Simulation summary

C adatom layer on the (111) face of molybdenum, surface cell area 1.2 nm² by optB88-vdW//rev-vdW-DF2 => integral formation energy per adsorbate at 0.8 nm⁻², CH4(g)/H2(g) references 1.20 eV
adsorbed layer of C atoms on Si-terminated C54-TiSi2(111), surface cell area 1.36 nm² by r²SCAN+rVV10//rev-vdW-DF2 (remark: not checked against measurements; the surface itself rearranges; lies above a mixture of thinner and denser layers in rev-vdW-DF2) => integral formation energy per adsorbate at 8.8 nm⁻², CH4(g)/H2(g) references 2.12 eV, integral formation energy per adsorbate at 9.5 nm⁻², CH4(g)/H2(g) references 2.11 eV
an adlayer of RuCp on Ru(10-15), 1.69 nm² cell by RPBE//rev-vdW-DF2 (remark: not checked against measurements; a forced packing, past saturation) => mean energy of formation per adsorbate from Ru(s), CH4(g) and H2(g) at 4.7 per nm² 6.97 eV
adlayer of MoCp on Mo/Si-terminated tetragonal MoSi2(110), surface cell area 1.61 nm² by optB88-vdW//rev-vdW-DF2 (remark: not checked against measurements; at best metastable in rev-vdW-DF2; a forced packing, past saturation) => mean energy of formation per adsorbate from Mo(s), CH4(g) and H2(g) at 5.6 per nm² 6.06 eV
atomic Co adlayer on Si-terminated CoSi2(111), surface cell area 1.12 nm² by rev-vdW-DF2 (remark: not checked against measurements; the surface itself rearranges; at best metastable in rev-vdW-DF2; lies above a mixture of thinner and denser layers in rev-vdW-DF2) => E_form per adsorbate (mean, 13.5 nm⁻², μ_Co = bulk Co) 0.30 eV, E_form per adsorbate (mean, 16.1 nm⁻², μ_Co = bulk Co) 0.31 eV, E_form per adsorbate (mean, 21.5 nm⁻², μ_Co = bulk Co) 0.31 eV
BH/Ir(211), surface cell area 1.09 nm² by r²SCAN+rVV10//rev-vdW-DF2 => integral formation energy per adsorbate at 0.9 nm⁻², BH3(g)/H2(g) references -2.78 eV, integral formation energy per adsorbate at 5.5 nm⁻², BH3(g)/H2(g) references -2.53 eV, integral formation energy per adsorbate at 9.1 nm⁻², BH3(g)/H2(g) references -2.34 eV, integral formation energy per adsorbate at 11.0 nm⁻², BH3(g)/H2(g) references -2.28 eV, integral formation energy per adsorbate at 16.4 nm⁻², BH3(g)/H2(g) references -2.10 eV, integral formation energy per adsorbate at 18.3 nm⁻², BH3(g)/H2(g) references -1.98 eV